At the DFT-PBE level, anti-CdI2-type dititanium monoxide shows a density of electronic states g(E) within roughly 0.2 eV on either side of the Fermi level of 0.363 states/eV per atom, a mean Fermi velocity ⟨v$_F$⟩ of 3.774 10⁵ m/s, an intraband plasma frequency ω$_p$ (isotropic average) of 3.658 eV, a Drude ħω_p (ab-plane component) of 3.002 eV, an unscreened plasma frequency along c of 4.703 eV and a (ρλ)_avg over directions of 16.01 10⁻¹⁶ Ω m².